First-principles data

At the LDA level, MnCoNi2 [Pmmm] shows a density of states within about 0.4 eV of the Fermi level of 1.373 states/eV per atom and a largest spin moment on one atom of 2.757 μB.
According to r2SCAN+rVV10, CoNi7SiGe7 [Cm] (+1.5% biaxial strain in the (100) plane) (remark: doubtful: the average over energy may be far from the value at the Fermi level itself, and can even change the other way) has a density of states within about 0.4 eV of the Fermi level of 0.313 states/eV per atom.